Computed values

| Compound | Space group | Functional | Electronic density of states near the Fermi level (within about 0.4 eV) [states/eV per atom] |
|---|---|---|---|
| MgLu3Rh3Zn2 | Amm2 | BEEF-vdW | 0.506 |
| TaWSe3Te | P3m1 | r2SCAN+rVV10 | 0.390 |